DFT results

Formula; Space group; System; Theory; Remark; Defect formation energy [eV]
ordered Sn₀.₂₅Ge₀.₇₅; Cmcm, orthorhombic; neutral tin monovacancy, 32-atom cell, Ge-rich growth conditions; DFT-LDA; doubtful: it includes the strain energy of another functional's geometry; 2.74
Cd2Zn6S5Se3; P3m1; neutral S-on-Se antisite (next to 4 Cd), 48-atom cell, from the pure elements; GGA-PBEsol; -; -0.33
HgTl₂SnI₄; C2/m, monoclinic; neutral tin-on-iodine antisite defect (4-fold site), 24-atom cell, chemical potentials of the pure elements; GGA-PBEsol; doubtful; 2.71
CuAl₇; P1, triclinic; neutral copper-on-aluminum antisite defect (next to 12 Al), 32-atom cell, Al-rich growth conditions; r²SCAN; -; -0.06
Sr₂InRh₃Sn₄; P4̄m2, tetragonal; neutral indium-on-tin antisite defect (site 2 of 3), 30-atom cell, chemical potentials of the pure elements; SevenNet-l3i5 (machine-learned potential); -; 0.41
BeAs₂; P2₁/c, monoclinic; neutral arsenic self-interstitial, 48-atom cell, As-rich growth conditions; GGA-PBEsol; -; 2.47
Ca₆MgGa; I4/mmm, tetragonal; neutral calcium self-interstitial, 32-atom cell, chemical potentials of the pure elements; r²SCAN; doubtful: a label or description may not fit the structure that was computed; 0.99
Rb₂O; R3̄m, rhombohedral; neutral rubidium monovacancy (site 2 of 2), 24-atom cell, Rb-rich growth conditions; PET-OMat-S (machine-learned potential); -; 1.73
Mg₃BN₃; P6₃/m, hexagonal; neutral boron-on-nitrogen antisite defect, 28-atom cell, chemical potentials of the pure elements; PET-OMat-S+D3(BJ) (machine-learned potential); -; 5.73
TaCu₃Zn₂; P4/mmm, tetragonal; neutral zinc-on-copper antisite defect (13-fold site), 24-atom cell, chemical potentials of the pure elements; GGA-PBEsol; doubtful; 0.00
Ta3Mo; Immm; neutral Mo vacancy, 36-atom cell, Ta-rich; r²SCAN; -; 2.96
Ca₂ZrSnN₄; P2/m, monoclinic; neutral calcium self-interstitial, 32-atom cell, chemical potentials of the pure elements; DFT-LDA; doubtful: it includes the strain energy of another functional's geometry; 4.97
MnAu₅Cu₂; Pbam, orthorhombic; neutral gold monovacancy (site 2 of 3), 32-atom cell, chemical potentials of the pure elements; GGA-PBEsol; -; 0.91
Cs₂BaSn₂S₄; C2/m, monoclinic; neutral cesium monovacancy, 27-atom cell, chemical potentials of the pure elements; r²SCAN; -; 2.37
Ca₂Rh₃As; R3̄m, rhombohedral; neutral rhodium monovacancy, 24-atom cell, chemical potentials of the pure elements; SG4; doubtful: it includes the strain energy of another functional's geometry; 1.28
ordered WS₀.₅SeTe₀.₅; P3m1, trigonal; neutral tungsten monovacancy (next to 3 Se and 3 Te), 24-atom cell, chemical potentials of the pure elements; DFT-LDA; doubtful: it includes the strain energy of another functional's geometry; 3.36